DFT results

crystal; symmetry; system; theory; remark; electron affinity [eV]; measured
Mo2S3Se; Cm; ultrathin sheet, 1L; r2SCAN+rVV10; doubtful; 4.34; -
(0 1 0) ZrS2 surface; P21/c; 6.3 Å thick layer; GGA-PBE; -; 3.50; -
GeSb2Te4; R3m; ultrathin sheet, 2 ML; HSE; doubtful; 4.15; -
(11-20) BaSrNF surface; R3m; 5.8 Å thick layer; GGA-PBEsol; -; 1.85; -
(0 1 0) In2AlP2As surface; Cm; 8.2 Å thick layer; SCAN; -; 3.83; -
AlAs; -; (110) film, about 10 Å thick; GGA-PBEsol; -; 4.61; -
(1 1 1) vacancy-ordered double perovskite Cs2SnBr6 surface; -; 18.7 Å thick layer; GGA-PBEsol; -; 4.81; -
rhombohedral Sb2Se3; R-3m; sheet, 3 layers; PBE+D3(BJ); -; 4.93; Sb2Se3 (Pnma): electron affinity 4.15 eV
Cd2SeTe; P3m1; (11-20) surface, 6.7 Å film; GGA-PBEsol; -; 3.91; -
(1 0 0) AgLiS surface; Cmcm; 6.8 Å thick layer; DFT-LDA; -; 3.21; -
(1 1 0) AlTaO4 surface; I41md; 9.2 Å thick layer; HSE06@PBE; -; 4.23; -
1T-SnSe2; -; ultrathin sheet, 4 ML; HSE03; -; 5.23; SnSe2 (P-3m1): electron affinity 5.18 eV (n-type)
(1 0 0) PbFCl-type SmOCl surface; -; 3.9 Å thick layer; r²SCAN; -; 5.56; -
(1 0 0) GaAlP2 surface; P-4m2; 13.6 Å thick layer; GGA-PBE; -; 4.46; -
Zr3PtSe8; -; ultrathin sheet; GGA-PBE; -; 5.13; -
TiSiC2; P3m1; (11-20) surface, 4.9 Å film; HSE; -; 3.41; -